## P substituting for Al at the (211) twin boundary in θ-CuAl2, substituting for Al 3.0 Å from the boundary plane, one solute atom per 0.74 nm²
r2SCAN results
remark: not checked against measurements
segregation energy relative to a substitutional site in bulk CuAl2 (negative = favorable segregation): 0.03 eV